| Compound | Space group | Method | Enthalpy of formation [eV/atom] | measured |
|---|---|---|---|---|
| RbTlP₂Se₆ | #44 | r2SCAN+rVV10 | -0.44 | - |
| Li₂Be₂O₃ | #12 | DFT (PBEsol) | -2.39 | - |
| ScZn₂Ga₃ | #99 | r2SCAN meta-GGA | -0.31 | - |
| Th₃In₄ | #148 | DFT (PBE) | -0.28 | - |
| Rb₂BaO₂ | #164 | r2SCAN+rVV10 | -1.76 | - |
| Sn₄Se₃Cl₂ | #164 | r2SCAN+rVV10 | -0.65 | - |
| NaBiCl4 | P-1 | r2SCAN meta-GGA | -1.47 | - |
| CaSiBr | P-3m1 | r2SCAN+rVV10 | -1.32 | - |
| TlPd2Te2 | I4/mmm | DFT (PBE) | -0.27 | - |
| herzenbergite (SnS) | - | r2SCAN+rVV10 | -0.52 | formation enthalpy = -100 kJ/mol (298 K) |
| Fe₂BeSi | #139 | r2SCAN meta-GGA | -0.17 | - |
| CaPoF₆ | #148 | r2SCAN+rVV10 | -3.04 | - |
| RbHgCrO₄ | #12 | r2SCAN+rVV10 | -1.71 | - |
| TiNiP₈ | #163 | r2SCAN meta-GGA | -0.38 | - |
| ClO₂ | #2 | r2SCAN+rVV10 | 0.08 | - |
| RbNaSnF₆ | #60 | r2SCAN+rVV10 | -3.00 | - |
| Cu₄UO₅ | #87 | r2SCAN+U | -1.40 | - |
| Zr3InN | Cmcm | DFT (PBEsol) | -1.04 | - |
| La₄BC₅ | #123 | r2SCAN meta-GGA | -0.34 | - |
| GaPBr | #164 | r2SCAN+rVV10 | -0.61 | - |
| alpha-MgPd₃ | #139 | r2SCAN meta-GGA | -0.47 | - |
| Li₂Al₇Si₃As₄ | #119 | r2SCAN meta-GGA | -0.35 | - |
| HfSbTe | #129 | r2SCAN+D4 | -0.54 | - |
| MgSbSe₂I | #12 | r2SCAN+rVV10 | -0.82 | - |